Computed values

We ran EV93 on Cd6 S1 Se4 Te1 (C222, orthorhombic) and found that its harmonic average of the effective mass of holes over crystal directions is 0.319 m_e.